We ran r2SCAN+rVV10 on the band of the bend of OH bonded to Hf (mixed with the torsion of OH bonded to Si; one mode per cell) at the reacting site after the step Hf-O-H* + TiCl4 → Hf-O-TiCl3* + HCl (earlier: HfCl4 binds at O-H and loses Cl as HCl, then H2O replaces the grafted group's Cl with OH, releasing HCl (three times)) on α-cristobalite SiO2(101) slab bearing 4.9 single silanols (≡Si-OH) per square nanometer of surface (simulation cell of 1.6 nm²) (remark: not checked against measurements; the product may have lower forms) and found that its absolute IR intensity A per cell (E-field perpendicular to the surface) is 6.1 km/mol.